Computed values

With r2SCAN meta-GGA, we obtain for MgCo6P4 (#187) a formation energy of -0.54 eV/atom.

Calculations on the (100) face of Pd8Al21 (#88) (terminated by a half-occupied layer of Al over Al and Al) with r2SCAN meta-GGA yield a direction-averaged surface stress (tensile positive) of 1.2 N/m.

Calculations on an O_P center in SrZnPF (#129) (in the growth regime where the defect forms most readily) with r2SCAN with HSE06 band edges (remark: further charges may be stable) yield an E_form at the VBM (q = +1) of 1.14 eV and an E_form at the VBM (q = -1) of 3.74 eV.

With r2SCAN meta-GGA, we obtain for the N_O–Y_La pair in hexagonal lanthanum sesquioxide (#164) an E_bind for N_O^0 + Y_La^0 ⇌ (N_O-Y_La)^0 (energy cost of separating the pair) of 0.05 eV and an E_bind for N_O^1- + Y_La^0 ⇌ (N_O-Y_La)^1- (energy cost of separating the pair) of -0.02 eV.

With r2SCAN+rVV10, we obtain for Ta2BSe2 (#166) a monolayer strain on release from the crystal of 0.0 %, a bulk interlayer spacing of 9.04 Å and a min. interlayer contact length of 3.70 Å.

Calculations on the Si_Zn–Va_Zn pair in wurtzite zinc monoxide with HSE06 hybrid DFT (remark: shallow levels aren't counted) yield a highest stable charge state of 2 e and a lowest stable charge state q_min of 0 e.

With r2SCAN meta-GGA, we obtain for the (110) face of Cu7Si (#225) (terminated by Cu3Si over 4 Cu) a work function φ of 4.43 eV.

With r2SCAN with HSE06 band edges, we obtain for a Zn_i center in Mg3ZnO4 (#47) (remark: further charges may be stable) an E_ZPL (hole capture, initial charge +1) of 4.01 eV, a Franck–Condon relaxation energy on hole trapping by the +1 charge state of 1.18 eV, an avg. phonon energy (h⁺ capture at q = +1) of 67 meV, a HR factor S, lower limit (h⁺ capture, charge state +1) of 17.7, a classical hole capture barrier (q = +1) of 1.69 eV and an emission peak energy for radiative hole capture in charge state +1 of 2.83 eV.

Calculations on the (0001) face of CsPb(CO3)F (cesium lead fluorocarbonate) (#187) (terminated by CsF over PbCO3, from the bulk band edges) with r2SCAN meta-GGA yield an IP of 3.49 eV.

Calculations on a Hg_i center in MgHgTe2 (#122) with r2SCAN+rVV10 with HSE06 band edges (remark: further charges may be stable) yield a (2+/0) CTL above the VBM of 0.78 eV and a (2+/0) CTL below the CBM of 0.85 eV.

With HSE06 hybrid DFT, we obtain for a Se_Zn center in CdZn4Se5 (#119) (4e site (0, 0, 0.2)) (remark: further charges may be stable) a (2+/1+) CTL above the VBM of 0.19 eV, a (2+/1+) CTL below the CBM of 1.92 eV, a (1+/0) CTL above the VBM of 0.53 eV, a (1+/0) CTL below the CBM of 1.58 eV, a (0/2-) CTL above the VBM of 1.87 eV and a (0/2-) CTL below the CBM of 0.24 eV.

Calculations on InSiSe (R-3m) with r2SCAN+rVV10 yield an atomic volume of 26.2 Å³ per atom.